- capture of a free electron by vapor-phase Mn(CF3)(CO)5 with dissociation to Mn(CF3)(CO)4⁻ + CO: B2GP-PLYP-D3(BJ)//ωB97X-D3(BJ) (remark: not checked against measurements) thermochemical reaction threshold ΔE(0 K) -1.27 eV